According to HSE06 hybrid DFT, BaAg2SiS3Se (space group P1) (remark: doubtful) has an average volume per atom of 24.1 A^3/atom.